Simulation summary

When F at an interstitial site in amorphous In-Ga-Zn oxide (In:Ga:Zn = 2:1:1 at. ratio) (site of a threefold-coordinated fluoride anion at charge -1, F bound to Zn at 2.10 and 2.19 Å and In at 2.26 Å, EF at the bottom of the conduction band, ½F2 reference) is calculated with DD-PBE0 (remark: a learned potential made the glass; not checked against measurements; one site in one model), the formation energy of the defect in the -1 charge state is -3.31 eV.
We ran transition-state theory on rev-vdW-DF2//r²SCAN+rVV10 on the reaction H* + H* → H2(g) (recombinative desorption) at the two atoms of one dimer (Ge-H and Ge-H) on unrelaxed (coherent) Si0.5Ge0.5(001)-(2×1) layer with the in-plane lattice of Si, −2.0% strain, H-terminated surface (2.36 nm² supercell) (remark: r2SCAN+rVV10 missed its lab check on barriers; a higher saddle may lie on the way; one random arrangement of the alloy; other bonds change too; the surface rearranged as it relaxed) and found that its common logarithm of the reaction rate constant over the barrier (s⁻¹) at T = 400 °C is -0.5, its common logarithm of the reaction rate constant over the barrier (s⁻¹) at T = 600 °C is 2.8, its common logarithm of the reaction rate constant over the barrier (s⁻¹) at T = 800 °C is 4.8 and its common logarithm of the reaction rate constant over the barrier (s⁻¹) at T = 1000 °C is 6.3.